We ran N12 on Ga5Ru2Ba (space group Immm) and found that its near-Fermi-level density of states (DOS, window half-width ≈ 0.2 eV) is 0.578 states/eV per atom.
We ran TASK on ReCl6 (space group P-31m) ((0001) plane strained biaxially by +2%, remaining dimensions unchanged) and found that its near-Fermi-level density of states (DOS, window half-width ≈ 0.2 eV) is 0.530 states/eV per atom, its spin polarization near EF is 100 % and its max. atomic spin moment ms is 1.124 Bohr magnetons.